DFT results

| Formula | Symmetry | Functional | Atomic volume [Å³ per atom] |
|---|---|---|---|
| FeO₃V | Pna2₁ | r²SCAN+U | 10.7 |
| CoFe₁₄GaGe₄ | I-4 | r²SCAN | 12.1 |